Formula, Space group, Theory, Result
AlAuTa₂, Pmmm, r2SCAN, η of the EFG at Ta 0.07; principal EFG component Vzz at the Au site -20.0 ×10²¹ V/m²; η of the EFG at Au 0.61
Ir₂WTi₃, Cmmm, r2SCAN, η of the EFG at W 0.10; principal EFG component Vzz at the Ir site 17.4 ×10²¹ V/m²; η of the EFG at Ir 0.08; Ir NQCC (absolute value) 344 MHz; Ir NQR frequency ν_NQR (highest line) 172 MHz
La2FeIrSi4, Amm2, r2SCAN, η of the EFG at Fe 0.36; principal EFG component Vzz at the Ir site 1.84 ×10²¹ V/m²; η of the EFG at Ir 0.71; Ir NQCC (absolute value) 36.4 MHz; Ir NQR frequency ν_NQR (highest line) 19.6 MHz
Ir₅Y₃B₂, P4/mbm, r2SCAN, η of the EFG at B 0.27; B NQR frequency ν_NQR (highest line) 0.143 MHz
PdAu2Bi6, P21/c, r2SCAN+rVV10, η of the EFG at Pd 0.31; principal EFG component Vzz at the Au site 8.96 ×10²¹ V/m²; η of the EFG at Au 0.48
TaRhPt3, C2/c, r2SCAN, η of the EFG at Ta 0.30
IrRuFe, Imm2, r2SCAN, η of the EFG at Fe 0.60; η of the EFG at Ru 0.30
Ca2RhIrGe4, Amm2, r2SCAN, η of the EFG at Rh 0.22; principal EFG component Vzz at the Ir site -12.6 ×10²¹ V/m²; η of the EFG at Ir 0.61; Ir NQCC (absolute value) 248 MHz; Ir NQR frequency ν_NQR (highest line) 131 MHz